Calculated properties

At the GGA-PBEsol level, polar orthorhombic ZrO2 (space group Pca2_1) with 6.25% of the cations replaced by Sr and 6.25% by W (fully relaxed, one Zr28Sr2W2O64 SQS, uniform switching through the tetragonal P4_2/nmc structure) (remark: not checked against measurements) shows an energy of the reversed state relative to the start, with the dopants left in place of -11.4 meV per formula unit and a spontaneous polarization (half the charge switched along c) of 51.4 μC/cm². At the r²SCAN+rVV10 level, Ba-doped polar orthorhombic Hf0.5Zr0.5O2 (Pca2₁) with Ba on 3.12% of cation sites and charge-compensating vacancies on 1.56% of O sites ((111) film with ε_xx = ε_yy = +2% in the film plane, one Zr16Hf15BaO63 SQS supercell, homogeneous reversal, former spacer layers carrying the polarization afterwards and former polar layers acting as spacers) (remark: not checked against measurements) shows an energy of the reversed state relative to the start, with the dopants left in place of 17.3 meV per formula unit, a spontaneous polarization (half the charge switched along c) of 44.7 μC/cm² and a spontaneous polarization (normal to the film) of 25.4 μC/cm².